First-principles data

compound  symmetry  system  theory  enthalpy of formation [eV/atom]
Ti5P3H  P63/mcm  -  r2SCAN  -1.1
YBiO4  Fddd  spin polarization neglected  r²SCAN+rVV10  -2.2
GdMg2  Fd-3m  -  r2SCAN  -0.1
Ag2HgBr4  I-4  -  HSEsol  -0.5
RbCoO2  Ima2  -  r²SCAN+U  -1.4
Mg3NiAs2  R3m  spin polarization neglected  r2SCAN  -0.4
NOCl  Pnma  -  r²SCAN+D4  -0.1
LiRaPt  P63/mmc  -  r2SCAN  -0.5
DyAgSb2  P4/nmm  -  r2SCAN  -0.7
Ti4TaSi3  I4/mcm  -  r2SCAN  -0.7
double perovskite Ba2NiMoO6  -  -  r2SCAN  -2.5
Ba5PdInPb  Fmmm  -  r2SCAN  -0.6